Simulation summary

The (100) surface of Ag2Cu3 (space group P4/mmm) (9.7 Å film) was studied in HISS, where its E_vac − EF equals 4.16 eV.
Within DFT (r2SCAN), Si on the C site (SiC) (site 2 of 2) in TiNbC (space group No. 160) (1 out of 8) is found to have an energy of substitution of 3.08 eV.
As on the Te site (AsTe) (site 4 of 4) in a sheet of ZrTiSe2Te2 (1 out of 12) was studied in AM05, where its DOS within ~0.4 eV of EF equals 0.302 states/eV per atom.
Within PET-OMat-S (machine-learned potential), Na2Cd2PSb (space group Cm) is found to have a volume of 25.7 Å³ per atom.
Within DFT (r2SCAN), the (10-10) surface of Li2BaMg2Si2 (space group R-3m) (5.2 Å film) is found to have a calculated Eg of 0.00 eV.
Within MS0, SrLa2S2F4(100) (space group No. 139) (4.0 Å thick film) (remark: doubtful: it includes the strain energy of another functional's geometry) is found to have a surface energy per unit area of 0.50 J/m².
Sr5Ta4O15 (space group No. 164) was studied in DFT-LDA (remark: doubtful: it includes the strain energy of another functional's geometry), where its formation energy per atom equals -3.62 eV atom⁻¹.
Within BLYP, AgIn8 (space group No. 139) is found to have a calculated Eg of 0.00 eV.
Bi on the Ge site (BiGe) in thortveitite-type In2Ge2O7 (1 out of 6) was studied in DFT (PBEsol), where its net spin magnetic moment per cell equals 0.926 μB and its highest spin magnetic moment among all atomic sites equals 0.210 μB.
Within hybrid DFT (HSE06), Ni7Al(100) (space group No. 139) (3.5 Å thick film) is found to have a calculated Eg of 0.00 eV.
Within hybrid DFT (HSE06), Sc3BiTe2(110) (space group No. 139) (5.8 Å thick film) (remark: doubtful: it includes the strain energy of another functional's geometry) is found to have a surface energy per unit area of 0.29 J/m².
Within DFT (r2SCAN), a (100)-oriented film of ZrRu2Si2 (approximately 8 Å thick, indexed in the ordered unit cell, with Ni on the outermost Ru sites) is found to have a DOS within ~0.2 eV of EF of 0.564 states/eV per atom, a spin polarization near EF of 7.68 % and a highest spin magnetic moment among all atomic sites of 0.286 μB.
NiCu3(001) (space group No. 59) (12.9 Å thick film) was studied in DFT (r2SCAN), where its surface energy per unit area equals 1.74 J/m².
Within DFT (r2SCAN), YCu3P2(001) (space group No. 12) (6.3 Å thick film) (remark: doubtful) is found to have a DOS within ~0.2 eV of EF of 0.133 states/eV per atom.
AlAsSiS (space group No. 156) was studied in r2SCAN+D3(BJ), where its mh* (harmonic average over directions) equals 0.498 m0.
SrMgSe2 (space group No. 166) was studied in DFT (PBEsol), where its mh* (harmonic average over directions) equals 0.353 m0, its shear modulus (VRH average) equals 30.32 GPa, its polycrystalline Young's modulus (Hill) equals 76.56 GPa, its elastic stiffness constant C11 equals 89.74 GPa and its elastic stiffness constant C12 equals 35.05 GPa.
Within hybrid DFT (HSE06), Er2RuAu3Sn2 (space group P-4m2) is found to have a DOS within ~0.4 eV of EF of 0.345 states/eV per atom, a spin polarization near EF of -1.01 % and a highest spin magnetic moment among all atomic sites of 3.019 μB.
Sc2Zr3Zn2(11-20) (space group No. 160) (11.9 Å thick film) was studied in hybrid DFT (HSE06), where its calculated Eg equals 0.00 eV.
Be on the Sn site (BeSn) in stannite Cu2HgSnSe4 (space group No. 121) (1 out of 4) was studied in BEEF-vdW (remark: doubtful: the moment doesn't fit the electron count, so bands are partly filled on this k-mesh), where its net spin magnetic moment per cell equals 0.880 μB and its highest spin magnetic moment among all atomic sites equals 0.046 μB.
Ru on the W site (RuW) (4-fold site) in La2W3O12 (space group No. 15) (1 out of 6) was studied in hybrid DFT (HSE06), where its calculated maximum gap around the Fermi energy equals 2.538 eV, its calculated HOMO-LUMO gap equals 2.538 eV and its net spin magnetic moment per cell equals 2 μB.
Fe3SnGe(10-11) (space group No. 166) (8.5 Å thick film) was studied in DFT (PBEsol), where its average nearest-neighbor distance ⟨dNN⟩ equals 2.447 Å, its film thickness (nucleus to nucleus) equals 7.459 Å and its shortest interatomic distance equals 2.359 Å.
Pd on the Co site (PdCo) in LaCoAl (space group No. 57) (1 out of 8) was studied in vdW-DF-C09 (remark: doubtful: it includes the strain energy of another functional's geometry), where its energy of substitution equals -1.20 eV.
Within DFT (r2SCAN), the (110) surface of MnRhCoSi (space group F-43m) (4.1 Å film) is found to have a magnetization M of 1.36 μ_B/atom.
Within r2SCAN-L, ordered AlAs0.6Sb0.4 (space group No. 160) is found to have an average electron effective mass of 0.13 m0.